Computed values

MgNi3Sc4 (space group Im-3m) by r²SCAN => aggregate compressional wave velocity VP 5.893 km s⁻¹, transverse sound velocity vt of the polycrystalline aggregate 3.312 km s⁻¹, Debye temperature from elastic constants 426.7 K
WMoSi2 (space group P4mm) by PBEsol => lowest zone-centre optic mode frequency (negative when imaginary) 198.2 cm^-1, basal-plane ρe-ph at 300 K 18.28 uOhm cm, e-ph resistivity at 300 K (I ∥ c) 21.19 uOhm cm, λep 0.205, conduction-electron mean free path at 300 K 12.24 nm
ordered Ga0.4Al0.6As0.8Sb0.2 (space group R3m) by PET-OMat-S (machine-learned potential) => arithmetic mean of the Voigt and Reuss shear moduli 35.31 GPa, isotropic Young's modulus in the Voigt–Reuss–Hill (VRH) scheme 88.23 GPa, C11 109.6 GPa, C12 34.19 GPa, C13 29.65 GPa, C33 122.4 GPa
TiSn3S6Te2 (space group P3m1), uniaxially strained by -1.5% along [11-20] by rVV10 => electronic density of states near the Fermi level (within about 0.4 eV) 0.339 states/eV per atom, strain energy 1.278 meV/atom, σ (uniaxial, tension positive) -1.173 GPa
barium monotelluride (BaTe) (space group Pm-3m), -1.5% (001) biaxial strain, out-of-plane dimension fixed by PBEsol => lowest zone-centre optic mode frequency (negative when imaginary) 78.64 cm^-1
ScNi4In (space group Cmmm) by PBEsol => average volume per atom 14.1 Å^3/atom
HfV2 (space group I4/mmm) by HSE06 => calculated energy gap 0.00 eV [measured: HfV2 (C15 Laves (MgCu2 type), Fd-3m): band gap = 0 eV (a metal, no gap)]
MAX-phase V2CGe, at 6 gigapascals by PET-OMat-S (machine-learned potential) => average volume per atom 11.5 Å^3/atom
Al2PSb (space group R3m), -4.5% biaxial strain in the (10-10) plane by HSE06 => calculated lowest direct bandgap 0.651 eV
Mg4ZnO5 (space group I4/mmm), +2.4% biaxial strain in the (001) plane by PET-OMat-S+D3(BJ) (machine-learned potential) => average volume per atom 9.8 Å^3/atom
ordered Mo0.5W0.5Se1.75S0.25 (space group Cm), uniaxially strained by -0.5% along [001] by rVV10 => calculated lowest direct bandgap 1.017 eV
α-elemental tin, uniaxially strained by +0.8% along [001] by GFN1-xTB (tight binding) => strain energy 0.259 meV/atom, σ (uniaxial, tension positive) 0.280 GPa